Calculated properties

ruthenium (No. 194), free-standing (11$\bar{2}$0) slab, 0.68 nm thick,, 5 atomic layers thick, top surface covered by an ordered oxygen overlayer at 5 atoms nm⁻² by DFT (r2SCAN) (remark: this method missed its lab check on elements' work functions; magnetic here, unlike the bulk, perhaps spuriously) => work function (mean of the top and bottom faces) 4.54 eV
zirconium disilicide (No. 63), free-standing (001) slab, 1.83 nm thick,, 10-layer slab by PBEsol on rescaled r²SCAN geometries (remark: this method missed its lab check on elements' work functions) => work function 4.40 eV
a rearranged form of bare C54-TiSi2(001), after adsorbing 0.6 I per nm², 1.57 nm² cell by r²SCAN+rVV10 => work function 4.57 eV, change in work function from the unmodified surface 0.07 eV
RuAl(110) slab with Al/Ru termination and a NH$_{3}$ adsorbate layer, simulation cell of 1.01 nm² in the surface plane by rev-vdW-DF2 => work function (1.0 per nm²) 4.06 eV, mean Bader charge per adsorbate (1.0 per nm²) 0.12 e, work function (2.0 per nm²) 3.36 eV, mean Bader charge per adsorbate (2.0 per nm²) 0.10 e, work function (3.0 per nm²) 2.87 eV, mean Bader charge per adsorbate (3.0 per nm²) 0.07 e
initially clean Ag(100) after adsorption of 24.1 O atoms per nm², lateral cell area of 1.33 nm² by r²SCAN+rVV10 (remark: a rebuilt layer, which a real surface needn't reach; the slab may be too thin; this method missed its lab check on level shifts) => work function 5.54 eV, change in work function from the unmodified surface 1.27 eV
CHC adlayer on Al-terminated Ni$_{2}$Al$_{3}$(10$\bar{1}$1), simulation cell of 1.21 nm² in the surface plane by rev-vdW-DF2 => work function (4.1 per nm²) 4.17 eV, mean Bader charge per adsorbate (4.1 per nm²) -2.34 e, work function (5.8 per nm²) 3.98 eV, mean Bader charge per adsorbate (5.8 per nm²) -1.95 e, work function (6.6 per nm²) 3.89 eV, mean Bader charge per adsorbate (6.6 per nm²) -1.82 e
PtAl (P213), free-standing 0.73 nm thick (100) film, 6 atomic layers, both faces Al/Pt-terminated and cut 0.92 Å above the next Al/Pt layer, with 4.2 N atoms/nm² adsorbed in an ordered layer on the top face by DFT (r2SCAN) (remark: this method missed its lab check on elements' work functions; the adsorbed layer is unstable against desorbing as molecules) => work function (mean of the top and bottom faces) 5.00 eV